Calculated properties

r2SCAN+rVV10 predicts that Tc$_3$Ge$_2$As (No. 19) has a formation energy of -0.2 eV/atom.

r2SCAN predicts that Hf$_2$Nb$_3$AlGeSi$_2$ (No. 62) has a formation energy of -0.7 eV/atom.

r2SCAN predicts that TiSn$_6$O$_8$ (No. 216) has a formation energy of -1.7 eV/atom.

PBEsol gives ScTi$_5$NbN$_7$ (No. 166) a formation energy of -1.9 eV/atom.